Relaxed structures from a DFT study of Cu on Ga's site next to Sn on Ga's site in GaAs (F-43m)

They can include metastable forms, forms that only their symmetry keeps from distorting, and reference structures, such as a clean host or a free molecule. Many lattices were held, and may come from another functional. Learned potentials proposed many of the starting structures, and made any amorphous part.

A supercell with the defect (108 As, 1 Cu, 106 Ga and 1 Sn atoms, charge -1), relaxed in r2SCAN:
216
Lattice="0 0 -17.0037 17.0042 0 0 0 -17.0043 0" pbc="T T T"
Cu 16.974 -16.975 -16.979
Ga 5.671 -11.335 -16.999
Ga 5.703 -5.703 -16.983
Ga 11.336 -5.671 -16.999
Ga 2.801 -14.189 -16.948
Ga 14.189 -2.801 -16.948
As 1.359 -15.626 -15.642
As 7.09 -15.577 -15.585
As 12.77 -15.588 -15.59
As 9.924 -12.753 -15.586
As 15.588 -12.77 -15.59
As 4.256 -12.745 -15.588
As 1.415 -9.924 -15.588
As 7.089 -9.918 -15.586
As 12.753 -9.924 -15.586
As 4.25 -7.092 -15.586
As 9.918 -7.089 -15.586
As 15.577 -7.09 -15.585
As 12.745 -4.256 -15.588
As 7.092 -4.25 -15.586
As 9.924 -1.414 -15.588
As 15.626 -1.359 -15.641
As 1.331 -4.302 -15.51
As 4.303 -1.33 -15.51
Ga 2.773 -16.906 -14.164
Ga 0.046 -14.194 -14.196
Ga 5.664 -14.16 -14.167
Ga 11.351 -14.182 -14.182
Ga 14.182 -11.351 -14.182
Ga 2.835 -11.34 -14.166
Ga 8.506 -11.339 -14.17
Ga -0.001 -8.507 -14.173
Ga 5.672 -8.508 -14.165
Ga 11.339 -8.506 -14.17
Ga 2.845 -5.685 -14.151
Ga 8.508 -5.671 -14.165
Ga 14.161 -5.663 -14.167
Ga 5.685 -2.845 -14.151
Ga 11.34 -2.835 -14.166
Ga 16.907 -2.773 -14.164
Ga 8.507 0.001 -14.173
Ga 14.194 -0.046 -14.196
As 9.922 -15.585 -12.755
As 15.588 -15.587 -12.772
As 7.088 -12.751 -12.751
As 12.756 -12.756 -12.756
As 4.251 -9.918 -12.751
As 9.92 -9.92 -12.753
As 15.585 -9.922 -12.755
As 7.085 -7.085 -12.752
As 12.751 -7.088 -12.751
As 9.918 -4.251 -12.751
As 1.41 -1.409 -12.766
As 4.259 -15.577 -12.738
As 1.414 -12.747 -12.748
As 1.412 -7.09 -12.747
As 15.577 -4.259 -12.738
As 4.247 -4.247 -12.748
As 7.09 -1.412 -12.747
As 12.747 -1.414 -12.748
Ga 5.669 -16.997 -11.33
Ga 16.997 -16.997 -11.349
Ga 2.834 -14.159 -11.333
Ga 8.506 -14.171 -11.338
Ga 14.181 -14.181 -11.35
Ga 0.003 -11.335 -11.335
Ga 5.669 -11.337 -11.335
Ga 11.341 -11.341 -11.34
Ga 2.834 -8.506 -11.332
Ga 8.504 -8.504 -11.335
Ga 14.171 -8.505 -11.338
Ga 5.668 -5.668 -11.334
Ga 11.337 -5.669 -11.335
Ga 16.997 -5.669 -11.33
Ga 2.817 -2.817 -11.342
Ga 8.506 -2.833 -11.332
Ga 14.159 -2.834 -11.333
Ga 11.335 -0.003 -11.335
As 1.415 -15.585 -9.922
As 7.088 -15.585 -9.916
As 12.754 -15.586 -9.922
As 9.92 -12.753 -9.92
As 15.585 -12.754 -9.922
As 4.252 -12.749 -9.915
As 1.415 -9.917 -9.916
As 7.086 -9.919 -9.918
As 12.753 -9.92 -9.92
As 4.25 -7.085 -9.919
As 9.919 -7.086 -9.918
As 15.585 -7.088 -9.916
As 7.085 -4.25 -9.919
As 12.749 -4.252 -9.915
As 1.415 -4.248 -9.921
As 4.248 -1.415 -9.921
As 9.918 -1.415 -9.916
As 15.585 -1.414 -9.922
Ga 2.829 -17 -8.504
Ga 8.504 -17.001 -8.502
Ga 14.171 -17.002 -8.503
Ga 5.667 -14.169 -8.501
Ga 11.339 -14.171 -8.504
Ga 17.002 -14.171 -8.503
Ga 2.832 -11.337 -8.501
Ga 8.503 -11.338 -8.502
Ga 14.171 -11.339 -8.504
Ga 5.668 -8.503 -8.502
Ga 11.338 -8.503 -8.502
Ga 17.001 -8.504 -8.502
Ga 2.831 -5.666 -8.505
Ga 8.504 -5.667 -8.502
Ga 14.169 -5.667 -8.501
Ga 5.666 -2.831 -8.505
Ga 11.337 -2.832 -8.501
Ga 17 -2.829 -8.503
As 4.249 -15.584 -7.085
As 9.918 -15.585 -7.087
As 15.586 -15.586 -7.084
As 1.415 -12.751 -7.086
As 7.085 -12.752 -7.084
As 12.752 -12.752 -7.087
As 4.251 -9.922 -7.086
As 9.919 -9.919 -7.085
As 15.585 -9.918 -7.087
As 1.417 -7.088 -7.089
As 7.086 -7.086 -7.086
As 12.752 -7.085 -7.084
As 4.252 -4.252 -7.09
As 9.922 -4.251 -7.086
As 15.584 -4.249 -7.085
As 1.414 -1.414 -7.085
As 7.088 -1.417 -7.089
As 12.751 -1.415 -7.086
Ga 5.674 -17.001 -5.676
Ga 11.337 -16.997 -5.669
Ga 17.002 -17.002 -5.656
Ga 2.823 -14.173 -5.664
Ga 8.503 -14.169 -5.667
Ga 14.168 -14.168 -5.663
Ga 5.665 -11.34 -5.665
Ga 11.337 -11.337 -5.668
Ga 16.997 -11.337 -5.669
Ga 2.829 -8.512 -5.673
Ga 8.503 -8.503 -5.667
Ga 14.169 -8.503 -5.667
Ga 5.668 -5.668 -5.674
Ga 11.341 -5.665 -5.665
Ga 17.001 -5.674 -5.676
Ga 2.835 -2.835 -5.676
Ga 8.512 -2.829 -5.673
Ga 14.173 -2.823 -5.664
As 7.084 -15.585 -4.251
As 12.749 -15.588 -4.255
As 9.918 -12.753 -4.252
As 15.588 -12.749 -4.255
As 1.416 -9.923 -4.251
As 7.085 -9.921 -4.252
As 12.753 -9.918 -4.252
As 4.255 -7.097 -4.263
As 9.921 -7.085 -4.252
As 15.585 -7.083 -4.251
As 1.414 -4.255 -4.266
As 7.098 -4.255 -4.263
As 4.255 -1.414 -4.266
As 9.923 -1.416 -4.251
As 1.408 -15.575 -4.247
As 4.247 -12.754 -4.25
As 12.754 -4.247 -4.25
As 15.575 -1.408 -4.247
Ga 2.813 -5.698 -2.87
Ga 5.698 -2.813 -2.871
Ga 8.51 -16.997 -2.837
Ga 14.196 -16.949 -2.802
Ga 5.658 -14.176 -2.828
Ga 11.343 -14.167 -2.836
Ga 16.95 -14.196 -2.802
Ga 2.82 -11.351 -2.823
Ga 8.502 -11.339 -2.834
Ga 14.167 -11.343 -2.837
Ga 5.666 -8.51 -2.833
Ga 11.339 -8.502 -2.834
Ga 16.997 -8.51 -2.837
Ga 8.51 -5.666 -2.833
Ga 14.176 -5.658 -2.827
Ga 0.013 -2.824 -2.846
Ga 11.352 -2.82 -2.823
Ga 2.824 -0.013 -2.846
As 4.336 -4.336 -1.491
As 1.258 -1.258 -1.457
As 4.229 -15.579 -1.416
As 9.925 -15.586 -1.416
As 15.633 -15.633 -1.367
As 1.413 -12.77 -1.415
As 7.084 -12.753 -1.418
As 12.75 -12.75 -1.415
As 4.249 -9.923 -1.418
As 9.92 -9.92 -1.419
As 15.586 -9.924 -1.416
As 1.414 -7.089 -1.418
As 7.097 -7.097 -1.422
As 12.754 -7.084 -1.418
As 9.923 -4.249 -1.418
As 15.58 -4.229 -1.416
As 7.089 -1.414 -1.418
As 12.77 -1.413 -1.415
Sn 2.79 -2.789 -0.06
Ga 5.68 -16.968 -0.025
Ga 11.357 -17.002 0
Ga 8.51 -14.166 -0.002
Ga 14.198 -14.198 -0.048
Ga 17.002 -11.357 0
Ga 11.338 -11.338 -0.006
Ga 2.83 -8.512 -0.001
Ga 8.51 -8.51 0.001
Ga 14.166 -8.51 -0.002
Ga 16.968 -5.68 -0.025
Ga 8.513 -2.83 -0.001
